Computed values

Q: What does r2SCAN+rVV10 give for the reaction SiH2* → SiH* + H* (decomposition of an adsorbed fragment; the group's H moves to a surface Si atom that is bonded to its site) bridging neighbouring atoms of two dimers in one row (Si and Si) on otherwise clean Si(001)-2×1 with one P atom in the nearest top site of the same kind that isn't bonded to the site (lateral cell area of 2.36 nm²) (remark: a structure isn't fully relaxed)?
A: The zero-point correction to the reaction energy is -0.03 eV.